DFT results

Compound & System & Theory & Remark & Local band energy relative to EF in cation plane 1, with the defect minus without [eV] & Local band energy relative to EF in cation plane 2, with the defect minus without [eV] & Local band energy relative to EF in cation plane 3, with the defect minus without [eV] & Local band energy relative to EF in cation plane 4, with the defect minus without [eV] & Local band energy relative to EF in cation plane 5, with the defect minus without [eV] & Local band energy relative to EF in cation plane 6, with the defect minus without [eV] \\
\hline
ferroelectric orthorhombic (Pca2_1) HfO2(001) sandwiched between short-circuited Co-terminated CoSi2(001) electrodes & 8 cation planes thick, fluorite-type CoSi2 strained to fit the film, abrupt single-domain model, polarization counted from cubic fluorite, polarized from bottom to top, with one O moved from the film's outermost layer into the electrode at the top interface, one per 52 Å², neutral cell, planes counted from the interface that the polarization points away from & r2SCAN+rVV10 & not checked against measurements; the electrode is strained by up to 5.6% & -0.05 & -0.08 & -0.12 & -0.14 & -0.16 & -0.16 \\